Calculated properties

tetragonal Ag3CoAl4 in P4/mmm
functional: DFT (LDA)
density of states within about 0.2 eV of the Fermi energy: 0.442 states/eV per atom
spin polarisation near the Fermi level: -10.03 %
maximum atom-resolved spin moment: 0.213 μB

CaCu3B2 in P6/mmm
functional: MS-PBEl
density of states within about 0.2 eV of the Fermi energy: 0.513 states/eV per atom

CaPtPb2O6 in Cmmm, +3% uniaxial strain along [100]
functional: DFT-HSE06
remark: doubtful: the average over energy may be far from the value at the Fermi level itself, and can even change the other way
density of states within about 0.2 eV of the Fermi energy: 0.071 states/eV per atom

tetragonal ordered Ti0.5Hf0.5Ir in P4/mmm, lattice parameters set to ScHfIr2 values
functional: DFT-r2SCAN
density of states within about 0.2 eV of the Fermi energy: 0.802 states/eV per atom
average Fermi velocity: 2.916 10⁵ m/s
ħω_p (directional average): 4.192 eV
Drude ħω_p (ab-plane component): 3.945 eV
c-axis unscreened plasma energy: 4.647 eV
orientation-averaged ρλ product: 12.38 10⁻¹⁶ Ω m²